First-principles data

Mg and Zr co-doped wurtzite AlN (8.33% and 8.33% of cation sites, respectively), (0001) film, in-plane biaxial strain -3%, a single quasi-random Al40Mg4Zr4N48 configuration by r2SCAN meta-GGA (remark: not checked against measurements) → low-frequency dielectric constant for E ⊥ c, clamped cell 8.32, clamped static relative permittivity along the c axis 10.35
Si(111) whose top-layer Si atoms each carry one H, etch step (*Si)3SiH + HCl(g) → (*Si)2SiHCl + *SiH (HCl breaking the Si-Si back bond), 1.15 nm² supercell by transition-state theory on rev-vdW-DF2//r²SCAN+rVV10 (remark: r2SCAN+rVV10 missed its lab check on barriers) → log10 of the rate in s⁻¹ at which a free site reacts over the barrier with the gas at 1 Torr, 25 °C -21.9, log10 of the rate in s⁻¹ at which a free site reacts over the barrier with the gas at 1 Torr, 250 °C -11.1, log10 of the rate in s⁻¹ at which a free site reacts over the barrier with the gas at 1 Torr, 600 °C -5.3, log10 of the rate constant (s⁻¹) from the adsorbed state at 25 °C -15.0
W substituting for Al at the (112)[1-10] symmetric tilt grain boundary in θ-CuAl2, one solute atom per 0.83 nm² by RPBE (remark: not checked against measurements; the fracture surfaces are metastable) → free-surface minus interface segregation energy per solute atom (Rice-Wang, negative = embrittling), with the most stable site on either fracture surface 0.12 eV
gaseous MoO2Cl2(NMe3), name: dichlorodioxo(trimethylamine)molybdenum by r²SCAN-D4//ωB97X-D3(BJ) (remark: not checked against measurements) → IE_v 9.97 eV, adiabatic ionisation energy (cation relaxes to weakly associated fragments) 7.91 eV, vertical EA 1.45 eV, EA_adiab 2.06 eV, VDE of the anion 2.29 eV
[Al(SO4)2(H2O)4]⁻ in aqueous solution, octahedral, singlet, ligand bound by 2 sulfuryl O; ligand, in any protonation state: sulfate by ωB97M-V/SMD//B3LYP-D4 with 12 explicit outer waters → intrinsic atomic orbital charge summed over the explicit outer waters 0.04 e
interstitial H near the interfaces of ZrO2 over SiO2 on Si(001), 1.0 Å into the Si from interface 1, the upper (001) face of Si against SiO2, bonded to 2 Si at charge +1, bonded to 1 Zr at charge -1, Fermi level at the VBM of Si, against H2 molecules by r2SCAN meta-GGA (remark: one site in one model; not checked against measurements) → E^f (q = +1) 0.72 eV
the reaction Co(EtCp)* + H* → Co* + EtCpH* on Si-terminated CoSi2(111), EtCpH: 1-ethylcyclopentadiene by r²SCAN+rVV10//rev-vdW-DF2 (remark: the same calculation in rev-vdW-DF2 missed its lab check; the saddle is only one stage's, and another may be higher; DFT didn't follow the whole path; the saddle is mainly another motion than the bond's breaking) → activation barrier with respect to the separately adsorbed reactants 2.34 eV
perovskite-type BaTiO3, coherently strained (111) film, biaxial ε_∥ = -2%, R3m symmetry, referred to pseudocubic axes with c ≥ b ≥ a by DFT-LDA (remark: the same calculation in r2SCAN+rVV10 missed its lab check; the cell is polar, so this may be a frozen ferroelectric's response; r2SCAN+rVV10 missed a lab check of how strain shifts anatase's soft mode) → soft-mode frequency along the a axis 133 cm-1, soft-mode frequency ω_s in the b direction 133 cm-1, soft-mode frequency along the c axis 127 cm-1, a-axis soft-mode contribution normalized to the a-axis ionic dielectric constant 0.53, soft-mode fraction of the ionic dielectric tensor component ε_ion,bb 0.53, ratio of the soft-mode dielectric strength to the ionic permittivity along c 0.86
the reaction CCHCHCCCHC* → CHCHCCCHC* + C* on Ir(211) by rev-vdW-DF2 → d(C–C) at the saddle point for the bond being cleaved 1.98 Å, ν_imag of the transition state (magnitude, slab frozen) 340 cm-1, q_ads(TS), net Bader charge -1.17 e, ZPE correction to E_a,fwd -0.09 eV
lone manganese atom on a free-standing one-layer h-BN membrane with a 21.8° pentagon/heptagon tilt grain boundary of the B-B bonded type by HSE06+rVV10 on r²SCAN+rVV10 geometries (remark: the same calculation in r2SCAN+rVV10 missed its lab check) → depth of the deepest binding site below the free-atom energy (positive if bound) 0.14 eV, saddle-point energy for passing through, measured from the free-atom limit 2.96 eV, energy of the most strongly bound site measured from the adatom state on the pristine sheet 0.04 eV, energy at the top of the pass-through path measured from the adatom state on the pristine monolayer 3.14 eV
neon–chromium neutral-atom pair in isolation, lowest-lying state found, taken as positive with the positive pole at Cr by scalar-relativistic r²SCAN → μ(R = 1.5 Å) -2.01 D, μ(R = 1.6 Å) -4.03 D, μ(R = 1.8 Å) -3.05 D, μ(R = 2 Å) -2.31 D, μ(R = 2.2 Å) -1.73 D, μ(R = 2.4 Å) -1.27 D
zincblende boron nitride, interstitial Zn diffusion, path: the lowest for long-range travel, charge +2 by HSE06 hybrid DFT (remark: a rival form or path lies close; not checked against measurements) → lowest principal value of the elastic dipole difference, saddle point minus orientation-averaged ground state (positive = expansive) -8.0 eV, second-largest eigenvalue of the migration dipole tensor P_sad − ⟨P_gs⟩, ground state averaged over its orientations, positive sign for dilation -0.9 eV, largest principal value of the saddle-point elastic dipole tensor relative to the orientationally averaged ground-state dipole tensor (positive for lattice expansion) 20.3 eV
otherwise H-saturated Si(001)(2×1), reaction Cl* + H* → HCl(g) (recombinative desorption) at neighbouring atoms of two dimers in one row (Si-Cl and Ge-H), 2.36 nm² supercell by r²SCAN+rVV10 (remark: this method missed its lab check on barriers; a lower path may exist; a spin crossing wasn't calculated; no saddle was found) → barrier height 2.86 eV
aqueous C10H18N2O8²⁺, singlet, protonated at amine N ×2 and carboxyl O ×4; ligand, in any protonation state: ethylenediaminetetraacetate by B3LYP-D4/C-PCM with no outer waters → O–H distance for the bond involving the most positive hydrogen atom 0.978 Å, zero-point energy (ZPE) 819.3 kJ mol⁻¹
a-In–Ga–Zn–O with cation ratio In:Ga:Zn = 10:1:1, O atom (bonded to 3 In and 1 Zn at 2.13 to 2.28 Å), quenched sample no. 2, free of defects by HSE06 on r²SCAN geometries (remark: such values missed their lab check; a learned potential made the glass) → electric quadrupole coupling constant C_Q of the O-17 nucleus 4.65 MHz
P4mm PbTiO3(001) ferroelectric capacitor with RuO2-terminated SrRuO3(001) top and bottom electrodes in short circuit, 17 cation planes thick, ending in PbO, cubic perovskite SrRuO3 strained to fit the film, abrupt single-domain model, with Ba in place of all the outermost cations at its top interface, at the top electrode by PBEsol with a finer k-mesh on r²SCAN+rVV10 geometries (remark: the same calculation in r2SCAN+rVV10 missed its lab check; carriers spilled into the film in r2SCAN+rVV10, so barriers and fields reflect a pinned band edge, not the interface; sensitive to spin; a band edge is near the Fermi level in r2SCAN+rVV10, so carriers may spill into the film; includes any change in the interface's bonding) → change in the interfacial barrier E_C − E_F on ferroelectric switching (P away from minus toward the electrode) 1.45 eV
a-Al2O3 surface, no adsorbates, reaction Al(CF3COO)3* + 3 H* (on O) → Al vacancy holding 3 H + Al(CF3COO)3(g) at a top Al atom (originally bonded to 3 O), 1.11 nm² supercell by ωB97M-V//r²SCAN+rVV10 (remark: not checked against measurements; crowded by its periodic images; one patch of a glass that a learned potential made) → E_des(etch product) 5.21 eV
gaseous RhF4⁺, singlet, cation of: rhodium tetrafluoride by B2GP-PLYP-D3(BJ)//ωB97X-D3(BJ) (remark: a ground state's spin is unsure) → S–T gap E_triplet − E_singlet (without ZPVE) 0.30 eV
bare Pnma-NiSi(010) (shortest cell edge along b), surface Ni atom (bonded to 5 Si, and to Al of the adsorbate; 0.1 Å below the adsorbate-free surface's top heavy atom) beside intact adsorbed AlMe2Cl, adsorption density 0.89 nm⁻² by PBEsol ΔSCF on r²SCAN+rVV10 geometries (remark: its lab check passed, but had no case like this; the thin slab distorts; the surface is metastable, as it has a lower form; its calibration, in a metal, may not carry over; at best metastable, as a reacted form is lower) → nickel 2p3/2 electron binding energy below the Fermi level after calibration against a single experimental peak 853.32 eV
AlN(0001) surface terminated by NH2 on three quarters of the top Al and by NH3 on the remaining quarter, reaction N-H* + Mo(NtBu)2(NMe2)2 → N-Mo(NtBu)2(NMe2)* + HNMe2 (Mo(NtBu)2(NMe2)2 = bis(tert-butylimido)bis(dimethylamido)molybdenum), cell footprint 1.00 nm², gas pressure set to 10 Pa by transition-state theory on optB88-vdW//r²SCAN+rVV10 (remark: r2SCAN+rVV10 missed its lab check on sticking probabilities; a lower path may exist; crowded by its periodic images; the polar slab has an unscreened field) → Arrhenius activation energy for reaction from the adsorbed state (250 °C) 1.29 eV, base-10 logarithm of the unimolecular rate constant from the adsorbed state in s⁻¹ at 250 °C -3.5
ZrSi2 (zirconium disilicide) (space group Cmcm, orthorhombic), off-center N_Si, Wyckoff 4c site of Si, shortest interatomic distance 2.39 Å (to Si) by r²SCAN + defect scattering theory (remark: not checked against measurements) → isotropic average of the dilute-limit defect resistivity per at.% 29.0 μΩ cm per at.%, a-axis residual resistivity per atomic percent in the dilute limit 22.3 μΩ cm per at.%, specific residual resistivity along the b axis (dilute limit) 43.6 μΩ cm per at.%, dilute-limit defect resistivity per at.% for current along c 21.0 μΩ cm per at.%
perovskite PbHfO3, stress-free, space group R3c, pseudocubic axes a ≤ b ≤ c by DFT-LDA (remark: not checked against measurements; the cell is polar, so this may be a frozen ferroelectric's response) → ionic polarisation (point-charge model, formal valences) 36.5 μC/cm2
bare Ru(0001) surface, ordered monolayer of the carboxylic acid C12H24O2 (R-COOH → RCOO* + ½ H2, R = undecyl), molecular coverage 4.54 nm⁻², 2 per periodic cell by BEEF-vdW on rev-vdW-DF2 geometries (remark: this kind of calculation missed its lab check; such changes were mostly too negative) → change in work function after coating (Δφ) -1.37 eV
InGaZnO4 (indium gallium zinc oxide) (space group P2/m, monoclinic), F(i)-Al(Ga), Ga and Zn ordered in rows, charge 0, spin 1/2, about C1 symmetry, nucleus: O with 1 Ga at 1.83 Å, 1 Al at 2.07 Å and 1 Zn at 2.20 Å, with the most spin by DD-PBE0 on HSE06 geometries → isotropic hyperfine interaction with the oxygen-17 nucleus -44.7 MHz, ¹⁷O anisotropic HFCC A_aniso (A∥ = A_iso + 2A_aniso) -111 MHz, ¹⁷O quadrupole coupling constant -11.2 MHz, spin-up minus spin-down electron count in the atom's Voronoi cell 0.703 electrons